rVV10 run on Hf₂Pt₂S₃Se₅ (P3m1), neutral oxygen interstitial, 48-atom cell, from the pure elements finished: formation energy = -1.63 eV
PBEsol run on WPd₅Cu₄(110) slab (P4/mmm), 7.9 Å film finished: work function = 4.97 eV